{"compound": "Cd1 Hg1 S2(100)", "space_group": "Pmn2_1", "system": "4.2 Å film", "method": "DFT (LDA)", "remark": "doubtful: it includes the strain energy of another functional's geometry", "surface energy [J/m2]": 0.36}
{"compound": "Hg1 Se1 Te2 Zn2(11-20)", "space_group": "P3m1", "system": "6.4 Å film", "method": "DFT-PBEsol", "mean distance to the nearest neighbour [Å]": 2.547, "distance between the film's outermost nuclei [Å]": 5.118, "shortest distance between two atoms [Å]": 2.410}
{"compound": "As1 In2 Sb1", "space_group": "P-4m2", "system": "indium-site aluminum (AlIn), 1 in 16", "method": "DFT (LDA)", "substitution energy [eV]": -0.29}
{"compound": "Ni1 Pd1 Si2(010)", "space_group": "Pmc2_1", "system": "5.8 Å film", "method": "DFT-PBE", "remark": "doubtful: it includes the strain energy of another functional's geometry", "surface energy [J/m2]": 1.72}